Computed values

According to PBE0-D3(BJ)//ωB97X-D3(BJ), the reactant complex of the gas-phase reaction Mo(N(CH3)2)4 + C6H5OH → Mo(OC6H5)(N(CH3)2)3 + HN(CH3)2 (singlet; second reactant: a molecular model of a phenolic hydroxyl; surface modeled: an oxidised carbon mask, or a resist) (remark: not checked against measurements) has a relative enthalpy ΔH at 298 K (isolated reactants taken as zero) of -35.5 kJ mol⁻¹.